Calculated properties

CuBiS2 (Pnma), -1.6% uniaxial strain along [001]
functional: DFT-r2SCAN
energy relative to the unstrained cell: 0.943 meV/atom
uniaxial stress, positive in tension: -0.850 GPa

Ge2Si (P3m1, no. 156), -0.75% (0001) biaxial strain
functional: PET-OMat-S (machine-learned potential)
energy relative to the unstrained cell: 1.336 meV/atom
mean in-plane stress, positive in tension: -1.277 GPa

SiO2 (silica) (C2221, no. 20), under +3.6% shear between [100] and [010]
functional: DFT-r2SCAN
energy relative to the unstrained cell: 1.053 meV/atom
shear stress: 0.682 GPa

B3N2P (I-4m2, no. 119), uniaxial strain ∥ [110]: -0.8%
functional: GFN1-xTB (tight binding)
energy relative to the unstrained cell: 0.684 meV/atom
uniaxial stress, positive in tension: -3.513 GPa

CsTiO6I (P312, no. 149), ε_biax = -3% in the (0001) plane, all other strains zero
functional: DFT-r2SCAN
energy relative to the unstrained cell: 23.17 meV/atom
mean in-plane stress, positive in tension: -7.420 GPa

GaN (gallium nitride), ε_biax = +3% in the (11-20) plane, all other strains zero
functional: DFT (LDA)
energy relative to the unstrained cell: 28.43 meV/atom
mean in-plane stress, positive in tension: 12.70 GPa

ScGaAl2N4 (Cmmm, no. 65), uniaxial strain ∥ [100]: +1.2%
functional: PET-OMat-S (machine-learned potential)
energy relative to the unstrained cell: 1.418 meV/atom
uniaxial stress, positive in tension: 3.917 GPa

CdGeAsSb (Cc), +1% biaxial strain in the (100) plane
functional: DFT-r2SCAN
energy relative to the unstrained cell: 1.893 meV/atom
mean in-plane stress, positive in tension: 1.059 GPa